Simulation summary

Sc2AlN3 (P-3m1, #164) (+1% uniaxial strain parallel to [1-100]) was studied in DFT (LDA), where its calculated energy band gap equals 0.27 eV.

Within DFT-PBEsol, CsMn2P2 (I4/mmm, #139) (remark: doubtful: the run may have ended in a false, metastable or unconverged electronic or spin state) is found to have a net spin moment of 0.71 μ_B/atom.

VMoSTe3 (P3m1, #156) was studied in HSEsol, where its net spin moment equals 0.17 μ_B/atom.

FePI (Pmn2_1, #31) was studied in SevenNet-0 (machine-learned potential), where its formation energy equals -0.11 eV per atom.